First-principles data

The reaction SiH2CH3* → SiH2* + CH3* (decomposition of an adsorbed fragment; the group's CH3 moves to a surface Si atom that is three or more bonds from its site, and its Si atom bonds to a surface Ge atom that is two bonds from its site) at the two atoms of one dimer (Si-SiH2CH3 and Si-H) on otherwise bare Si₀.₅Ge₀.₅(001)-2×1 surface, biaxially strained by −2.0% to match the in-plane lattice of Si (2.36 nm² cell) was studied in r2SCAN+rVV10 (remark: a state with two lone dangling bonds may have a lower, spin-polarized form; one random arrangement of the alloy), where its zero-point correction to the reaction energy equals 0.00 eV.
Within r2SCAN+rVV10, the etch step (*F)(*O)TiF3 → the surface without it + TiF4(g) (TiF4 leaving; once the site has reacted with 4 HF) on bare anatase TiO₂ (101) slab (1.16 nm² cell) is found to have a zero-point correction to the reaction energy (to the separated products) of -0.01 eV.
The reaction SiHCl(g) → SiHCl* (addition to dangling bonds; the Si atom bridges the two sites) at two neighbouring top atoms (bare Si and bare Si) on otherwise hydrogen-covered 4H-SiC(0001) (0.98 nm² cell) was studied in r2SCAN+rVV10 (remark: its electronic state is in doubt), where its zero-point correction to the reaction energy (from the separated reactants to the product) equals 0.12 eV.
Within r2SCAN+rVV10, the reaction O-H* + Zr(NMe2)4 → O-Zr(NMe2)3* + HNMe2 (first ligand exchange) on hydroxylated monoclinic ZrO₂(001) surface with a bridging OH density of 7.5 nm⁻² (1.07 nm² cell) (remark: other bonds change too) is found to have a zero-point correction to the reaction energy (from the separated reactants to the separated products) of 0.04 eV.